Within one-shot HSE06 on r²SCAN+rVV10 orbitals and geometries, a free-standing (-111) film of 6 cation layers cut from monoclinic (P21/c) Hf0.5Zr0.5O2 (Hf and Zr in alternate planes, with 2 H2O taken up on each face, doped with 1 Ti for Hf per 44 Å² cell, dopants in the outermost cation layer at the face with the higher vacuum level before doping) (remark: the same calculation in r2SCAN+rVV10 missed its lab check) is found to have a dopant segregation energy from the center of the film (negative when segregation is favored) of -0.148 eV per Ti.